polar orthorhombic (Pca21) Hf0.25Zr0.75O2 with uncompensated vacancies on 3.12% of the O sites, stress-free, one quasi-random Zr24Hf8O62 cell
functional: r2SCAN+rVV10
mean Born effective charge of Hf: 5.36 e
mean Born effective charge of Zr: 5.21 e
mean Born effective charge of O: -2.71 e

initially bare CoSi2(111), ending in a Si-Co-Si trilayer, after adsorbing 16.4 F per nm², reaction F(g) → F(surface), 1.10 nm² cell
functional: rev-vdW-DF2//r2SCAN+rVV10
remark: not checked against measurements; a rebuilt layer, which a real surface needn't reach; r2SCAN+rVV10's magnetism here may be an artefact
mean reaction energy (from zero up to this coverage): -5.10 eV

InGaZnO4 (amorphous, low density, 5.24 g/cm³), O atom (bonded to 3 In; 3.56 Å from the defect) at an O vacancy (charge +2; the missing O was bonded to 1 In, 1 Ga and 2 Zn; nearest metals In at 2.3 Å, Zn at 2.4 Å, Zn at 2.5 Å, Ga at 2.8 Å and Zn at 3.4 Å)
functional: r²SCAN
remark: not checked against measurements; a learned potential made the glass; without the cell's charged background, about 0.2 eV higher per unit of positive charge; with the core hole its sign may differ
initial-state O 1s binding-energy shift (relative to its element's mean in the defect-free film): 0.39 eV
initial-state O 1s binding-energy shift (relative to the same atom without the defect): 0.16 eV

gallium zinc oxide (amorphous, 1 Ga per 5 Zn), Zn atom (bonded to 4 O; 3.95 Å from the defect) at an O vacancy (charge 0; the missing O was bonded to 4 Zn; nearest metals Zn at 1.5 Å, Zn at 1.7 Å, Zn at 2.0 Å, Zn at 2.1 Å and Zn at 2.8 Å)
functional: LAK on r2SCAN geometries
remark: such values missed their lab check; a learned potential made the glass
quadrupole coupling C_Q of ⁶⁷Zn: -15.0 MHz

Pt2Si (211) surface in I4/mmm, outer planes as cut: Pt/Pt/Si/Pt at depths of 0.0/0.8/1.3/1.7 Å, axes: 4.0 × 4.0 × 6.0 Å
functional: r2SCAN+rVV10//rev-vdW-DF2
remark: not checked against measurements
work function: 5.35 eV
experiment: Pt2Si (I4/mmm): work function = 5.6 eV (approximate mid-value of reported values)

amorphous Si2N2O, one H2 molecule, at one cell's bottleneck, in a ring of 6 Si, 2 N and 4 O atoms, centred 1.97 Å from the nearest atom of the undisturbed glass, closest contact H to O 2.13 Å
functional: transition-state theory on r2SCAN+rVV10
remark: not checked against measurements; a learned potential made the glass; uncertain by an order of magnitude or more; a real film may be far more permeable
log10 of the permeability in mol/(m s Pa) (that cell's, dilute gas, 25 °C): -33.7
log10 of the permeability in mol/(m s Pa) (that cell's, dilute gas, 200 °C): -26.2
log10 of the permeability in mol/(m s Pa) (that cell's, dilute gas, 400 °C): -22.5
log10 of the permeability in mol/(m s Pa) (that cell's, dilute gas, 900 °C): -18.6

wurtzite AlN in P63mc, nitrogen antisite on the aluminum site (N_Al), charge +3, spin 1/2, about Cs symmetry, nucleus: N with 3 N at 1.31 to 1.38 Å, part of the defect, 2.82 Å from the atom with the most spin
functional: r2SCAN on HSE06 geometries
remark: in a test radical the isotropic part was over 25% off the all-electron value
isotropic ¹⁴N hyperfine coupling a: 2.14 MHz
axial ¹⁴N hyperfine coupling b (A∥ = a + 2b): 0.56 MHz

amorphous SiO2 with 4.1 OH/nm², loss peak (mostly the O-H stretch of hydrogen-bonded OH bonded to Si; the lower in wavenumber of 2 such) in the infrared difference spectrum (after less before, reacting groups only, field normal to the surface, 20 cm-1 line width) of the step O-H* + SiMe3Cl → O-SiMe3* + HCl, computational cell 1.5 nm² in area
functional: r2SCAN+rVV10
remark: not checked against measurements; one small patch, and a learned potential made the glass; the product may have lower forms
infrared intensity lost (per cell, as that of one line of the same height): 31 km/mol

gas-phase reaction GeMe3(iBu) → GeMe3 + iBu
functional: CCSD(T)//PBE0-D3(BJ)
bond dissociation enthalpy at 298 K: 329.8 kJ/mol

single F-for-O substitution in an amorphous oxide with cation composition In:Ga:Zn = 2:1:1, O site originally coordinated by two Zn (1.99, 2.02 Å) and two In (2.15, 2.17 Å), Fermi level at the CBM, relative to ½F2 and ½O2
functional: DD-PBE0
remark: a learned potential made the glass; not checked against measurements; one site in one model; includes a lasting rearrangement of the glass
formation energy (charge -1): -0.67 eV

TiN in Fm-3m, free-standing 1.21 nm diameter [110] nanowire, 36 atoms per repeat, as Ti18N18
functional: r²SCAN
remark: magnetic here, unlike the bulk, perhaps spuriously
density of states at the Fermi level: 0.225 states/(eV atom)

a Si dangling bond (backed by three N) near the interface of Si3N4 on the polar faces of Al0.25Ga0.75N, 1.0 Å into the amorphous Si3N4 from interface 2, the N face, (000-1), of Al0.25Ga0.75N against Si3N4, total charge 0, reaction: Si• + H2O → Si-OH + H
functional: r²SCAN
remark: one path at one site in one model; the released atom ends up bonded, not free; not checked against measurements
forward barrier: 1.10 eV
reverse barrier: 0.79 eV
reaction energy (final less initial state): 0.31 eV

amorphous Hf0.5Zr0.5O2 on an amorphous SiO2 substrate, Si atom (bonded to 4 O at 1.62 to 1.64 Å; 5.2 Å into the amorphous SiO2 from the interface) in a stack
functional: PBEsol ΔSCF on HSE06 geometries
remark: atoms' shifts narrowly missed their lab check; one small model of the interface; the frozen core made Si's shifts 12% too large in test molecules
core-level Si 2p binding-energy shift (relative to the mean line inside the amorphous SiO2): 0.16 eV
initial-state part of the Si 2p shift (relative to the mean line inside the amorphous SiO2): 0.17 eV
final-state (screening) part of the Si 2p shift (relative to the mean line inside the amorphous SiO2): -0.01 eV

pristine anatase TiO2(101), surface Ti atom (bonded to 5 O, and to Cl of the adsorbate; 0.7 Å below the adsorbate-free surface's top heavy atom; one of 2 alike) beside reacted MoOCl4 (split into Cl3MoO (on O and Ti) and Cl (on Ti)), at a coverage of 0.86/nm²
functional: PBEsol ΔSCF on r2SCAN+rVV10 geometries
remark: its lab check passed, but had no case like this; other products may be lower; less sure for a transition metal in a compound
core-level Ti 2p3/2 binding-energy shift (relative to the substrate's own line): -0.18 eV

amorphous In-Zn oxide (In:Zn = 1:5), Zn atom (neighbours O at 1.95, 1.98, 1.99 and 2.00 Å; nearest metal Zn at 2.77 Å; 3.06 Å from the defect) at interstitial H (charge 0; as H on metal; nearest metals Zn at 1.7 Å, Zn at 1.7 Å, Zn at 2.5 Å, Zn at 2.9 Å and Zn at 3.0 Å)
functional: HSE06 on r2SCAN geometries
remark: a learned potential made the glass; the structure isn't a minimum in HSE06; the isotropic part lacks core polarization; this form is never the stable one in HSE06
isotropic ⁶⁷Zn hyperfine coupling: -5.8 MHz
principal ⁶⁷Zn hyperfine value (smallest in size): -5.4 MHz
principal ⁶⁷Zn hyperfine value (middle in size): -5.6 MHz
principal ⁶⁷Zn hyperfine value (largest in size): -6.5 MHz

tetragonal HfO2 (P42/nmc) with Si on 12.5% of cation sites in a layer-by-layer filling of adjacent cation planes normal to the polar phase's b axis, fully relaxed Hf28Si4O64 supercell
functional: PBEsol
remark: the same calculation in r2SCAN+rVV10 missed its lab check
mean static permittivity (at fixed strain): 31.2
lowest principal static permittivity (at fixed strain): 25.0
middle principal static permittivity (at fixed strain): 31.6
highest principal static permittivity (at fixed strain): 37.0

gaseous SiPhCl3, name: trichloro(phenyl)silane
functional: B2GP-PLYP-D3(BJ)//ωB97X-D3(BJ)
remark: not checked against measurements
vertical ionization energy: 9.65 eV
adiabatic ionization energy: 9.32 eV
adiabatic electron affinity: 0.34 eV
anion vertical detachment energy: 2.50 eV

gas-phase reaction AsH2Ph → AsH2 + Ph
functional: a collision-limit estimate on r2SCAN-D4//PBE0-D3(BJ)
remark: not checked against measurements
log10 of an upper bound on the high-pressure rate constant in s⁻¹ (200 °C): -12.7
log10 of an upper bound on the high-pressure rate constant in s⁻¹ (300 °C): -7.3
log10 of an upper bound on the high-pressure rate constant in s⁻¹ (400 °C): -3.5

chlorine-terminated silicon (100)-(2×1) with singly capped dimer atoms and 5.1 × 10¹⁴ cm⁻² of fluorine in place of chlorine, recoil ejection of F from the surface, F atom 0.42 Å below the topmost atom, with 1 F-Si bond to the surface, recoil along the outward surface normal, 1.18 nm² cell, 0 K
functional: r2SCAN molecular dynamics
remark: this method missed its lab check on differences between elements' cohesive energies; from the kinematics of one elastic head-on hit from behind, so not a sputtering threshold
minimum He ion energy to give the threshold recoil: 11.7 eV
minimum Ne ion energy to give the threshold recoil: 6.75 eV
minimum Ar ion energy to give the threshold recoil: 7.72 eV
minimum Kr ion energy to give the threshold recoil: 11.2 eV
minimum Xe ion energy to give the threshold recoil: 15.3 eV
minimum electron energy to give the threshold recoil: 55.4 keV

amorphous In-Ga-Zn-O (In:Ga:Zn = 1:4:1), O atom (bonded to 1 In and 2 Ga; 3.56 Å from the defect) at an O vacancy holding two H (charge +2; as one H on metal and a hydroxyl; the missing O was bonded to 3 Ga; nearest metals Ga at 1.8 Å, Ga at 2.4 Å, Ga at 2.8 Å, Ga at 2.9 Å and Ga at 3.1 Å)
functional: r²SCAN
remark: such values missed their lab check; a learned potential made the glass
quadrupole coupling C_Q of ¹⁷O: 3.58 MHz
field-gradient asymmetry η: 0.46

clean Ru(0001) surface, reaction HfCp(NMe2)3 → C11H22HfN3* + H* (by C-H scission; HfCp(NMe2)3 = (cyclopentadienyl)tris(dimethylamido)hafnium) at a full inhibitor layer of ethanethiol (bound by EtSH → C2H5S* + ½ H2; 6.3 per nm²), 10 Pa gas pressure, 1.57 nm² cell
functional: transition-state theory on r2SCAN+rVV10
remark: not checked against measurements; a product has no bond to the surface, and might desorb; an unconfirmed saddle; with estimated vibrations
log10 of the reverse rate constant in s⁻¹ (250 °C): -2.1

the gas-phase dissociation WHCl2 → WCl2 + H
functional: PBE0-D3(BJ)//ωB97X-D3(BJ)
remark: not checked against measurements; a ground state's spin is unsure
bond dissociation energy at 0 K: 2.88 eV

Ir (fcc) sigma-3 (112)[1-10] symmetric tilt grain boundary containing N, A = 0.72 nm² per solute
functional: RPBE
remark: only its sign in r2SCAN was checked against measurements
Rice-Wang change in the work of separation per solute atom (negative if embrittling) (solute left where the cleavage finds it): -2.07 eV

β-Ga2O3 in C2/m, arsenic dopant on a gallium site (As_Ga), charge 0, on the Ga site with 6 O at 1.94 to 2.07 Å, atom: O with 2 Ga at 1.86 to 2.04 Å and 1 As at 1.91 Å, 1.9 Å from the defect
functional: r²SCAN
Bader charge of O (ground state): -1.25 e
change in the Bader charge of O (from the perfect crystal): 0.05 e